Calculated properties

Calculations on the iridium interstitial in baddeleyite-type HfO<sub>2</sub> (charge 0, spin 1/2, about C1 symmetry, nucleus: Hf with 7 O at 2.11 to 2.25 Å and 1 Ir at 2.51 Å, 2.51 Å from the atom with the most spin) with r2SCAN on HSE06 geometries (remark: this charge is never the stable one) yield a N↑ − N↓ in the atom's Voronoi cell of -0.010 electrons. With r2SCAN on HSE06 geometries, we obtain for a substitutional gallium impurity at the phosphorus site in InP (charge -1, spin 1/2, about C1 symmetry, nucleus: In with 1 Ga at 2.52 Å and 3 P at 2.58 to 2.59 Å, 2.52 Å from the atom with the most spin) a N↑ − N↓ in the atom's Voronoi cell of 0.002 electrons. With PBEsol on HSE06 geometries, we obtain for the fluorine interstitial next to a substitutional vanadium impurity at the silicon site in 4H-SiC (4H polytype, charge -1, spin 1/2, on the hexagonal site of Si, about Cs symmetry, nucleus: Si with 4 C at 1.89 to 1.91 Å, 3.11 Å from the atom with the most spin, mean of 2 alike) (remark: a mean over unlike nuclei or directions) a N↑ − N↓ in the atom's Voronoi cell of 0.007 electrons. Calculations on a vacancy on the oxygen sublattice next to a substitutional tungsten impurity at the hafnium site in HfZrO<sub>4</sub> in Pc (polar orthorhombic phase, Hf and Zr in alternate (001) planes, charge +3, spin 1/2, on the O site with 2 Hf and 2 Zr at a mean 2.19 Å, about C1 symmetry, nucleus: Hf with 7 O at 1.98 to 2.83 Å, 3.96 Å from the atom with the most spin) with DD-PBE0 on HSE06 geometries yield a N↑ − N↓ in the atom's Voronoi cell of 0.003 electrons. Calculations on a substitutional vanadium impurity at the hafnium site in hafnon (HfSiO<sub>4</sub>) (charge 0, spin 1/2, about D2d symmetry, nucleus: Si with 4 O at 1.63 Å, 2.94 Å from the atom with the most spin, mean of 2 alike) with DD-PBE0 on HSE06 geometries yield a N↑ − N↓ in the atom's Voronoi cell of 0.000 electrons. Calculations on a substitutional tantalum impurity at the zirconium site next to a substitutional lanthanum impurity at the zirconium site in monoclinic ZrO<sub>2</sub> (charge -1, spin 1/2, about C1 symmetry, nucleus: Ta with 7 O at 1.99 to 2.25 Å, part of the defect and with the most spin) with r2SCAN on HSE06 geometries yield a N↑ − N↓ in the atom's Voronoi cell of 0.581 electrons. With r2SCAN on HSE06 geometries, we obtain for a vacancy on the arsenic sublattice next to a substitutional silicon impurity at the arsenic site in GaAs (charge -1, spin 1/2, about C1 symmetry, nucleus: Ga with 4 As at 2.44 to 2.46 Å, 4.12 Å from the atom with the most spin) (remark: this charge is never the stable one) a N↑ − N↓ in the atom's Voronoi cell of 0.027 electrons. Calculations on Y on La's site in hexagonal La2O3 in P-3m1 (charge -1, spin 1/2, about Cs symmetry, nucleus: La with 7 O at 2.32 to 2.75 Å, 3.87 Å from the atom with the most spin) with PBEsol on HSE06 geometries (remark: the defect's images may have set the spin's place) yield a N↑ − N↓ in the atom's Voronoi cell of 0.009 electrons.